{"formula": "ordered ZrS0.25Se1.75", "case": "nanosheet", "xc": "DFT-r2SCAN", "E_vac − E_VBM [eV]": 6.01}
{"formula": "MgCdCl4", "case": "sheet, on the lattice of MgZnCl4", "xc": "DFT-PBEsol", "E_vac − E_VBM [eV]": 7.80}
{"formula": "ordered Sn0.5Ge0.5Se", "case": "nanosheet, uniaxial strain of +3.2% in the sheet plane, transverse to the shortest primitive vector", "xc": "DFT-PBEsol", "remark": "doubtful: the k-points may have missed a band edge, or a crossing of bands", "E_vac − E_VBM [eV]": 4.23}
{"formula": "CaH2O2", "case": "nanosheet", "xc": "DFT-PBEsol", "E_vac − E_VBM [eV]": 4.87}
{"formula": "BiSbTe3", "case": "sheet, +0.5% biaxial strain in its plane", "xc": "HSE06@PBE", "remark": "doubtful", "E_vac − E_VBM [eV]": 5.34}
{"formula": "PbSb2Te4", "case": "nanosheet", "xc": "HSEsol", "E_vac − E_VBM [eV]": 5.42}
{"formula": "AlSe", "case": "sheet, on the lattice of GaSe", "xc": "r²SCAN+SOC", "E_vac − E_VBM [eV]": 6.00}
{"formula": "ordered InSe0.75S0.25", "case": "nanosheet, in-plane ε_xx = ε_yy = +1.6%", "xc": "DFT-PBE", "remark": "doubtful", "E_vac − E_VBM [eV]": 5.90}
{"formula": "WSSe", "case": "sheet, +2% uniaxial strain along a shortest lattice vector", "xc": "vdW-DF-C09", "E_vac − E_VBM [eV]": 5.55}
{"formula": "WSeTe", "case": "nanosheet, in-plane ε_xx = ε_yy = -1%", "xc": "PBE0@PBE", "remark": "doubtful", "E_vac − E_VBM [eV]": 5.85}
{"formula": "ZrSnS4", "case": "sheet, +2.4% uniaxial strain in its plane, at right angles to a shortest lattice vector", "xc": "DFT-r2SCAN", "E_vac − E_VBM [eV]": 6.90}
{"formula": "MoV2O8", "case": "nanosheet, ε = +1% along the shortest lattice translation, zero transverse strain", "xc": "DFT-PBEsol", "remark": "doubtful", "E_vac − E_VBM [eV]": 8.22}
{"formula": "ordered Bi2Se0.5Te2.5", "case": "nanosheet", "xc": "PBEsol+D3", "remark": "doubtful", "E_vac − E_VBM [eV]": 5.67}
{"formula": "ordered MoSe0.5Te1.5", "case": "nanosheet, uniaxial strain ε_xx = -1%, x ∥ shortest lattice vector", "xc": "DFT-r2SCAN", "remark": "doubtful", "E_vac − E_VBM [eV]": 5.26}
{"formula": "ordered MoS1.5Se0.5", "case": "nanosheet, in-plane ε_xx = ε_yy = +2.4%", "xc": "MS2", "remark": "doubtful", "E_vac − E_VBM [eV]": 6.01}
{"formula": "SbBiSe2Te", "case": "nanosheet", "xc": "DFT-HSE06", "remark": "doubtful", "E_vac − E_VBM [eV]": 5.42}
{"formula": "PTeAsSe2", "case": "sheet", "xc": "revPBE+D3(BJ)", "remark": "doubtful: the k-points may have missed a band edge, or a crossing of bands", "E_vac − E_VBM [eV]": 4.57}
{"formula": "TiZrHfSe6", "case": "nanosheet", "xc": "DFT-PBE", "E_vac − E_VBM [eV]": 5.39}
{"formula": "ordered Hf0.5Zr0.5S2", "case": "nanosheet, uniaxial strain of +1% in the sheet plane, transverse to the shortest primitive vector", "xc": "PBE0@PBE", "E_vac − E_VBM [eV]": 7.35}
{"formula": "MoSeTe", "case": "nanosheet", "xc": "WC", "E_vac − E_VBM [eV]": 5.02}
{"formula": "TiPbO3", "case": "nanosheet", "xc": "DFT-PBEsol", "E_vac − E_VBM [eV]": 4.84}
{"formula": "PtSnS4", "case": "nanosheet", "xc": "HSE06@PBE", "E_vac − E_VBM [eV]": 6.67}
{"formula": "Cd2PCl", "case": "nanosheet, uniaxial strain of +2.4% in the sheet plane, transverse to the shortest primitive vector", "xc": "MS2", "remark": "doubtful", "E_vac − E_VBM [eV]": 4.47}
{"formula": "InGe2SbS5", "case": "nanosheet, in-plane ε_xx = ε_yy = +1.2%", "xc": "HSE06@PBE", "remark": "doubtful", "E_vac − E_VBM [eV]": 5.80}